atomic S on the TiN(100) surface (most favorable site, 1.4 S atoms nm⁻²) was studied in rev-vdW-DF2, where its height of S above the clean surface's top atoms equals 2.55 Å, its distance from S to the nearest Ti equals 2.14 Å and its Bader charge of S equals -0.79 e.